AlBPSb (P3m1, no. 156) by PBEsol+SOC -> formation energy -0.05 eV atom⁻¹
TlMgBi (P4/nmm, no. 129) by PBEsol -> formation energy -0.17 eV atom⁻¹
ordered Sn0.25Si0.75 (P-4m2, no. 115) by r2SCAN -> formation energy 0.13 eV atom⁻¹
IrCu (P-6m2) by r2SCAN -> formation energy 0.13 eV atom⁻¹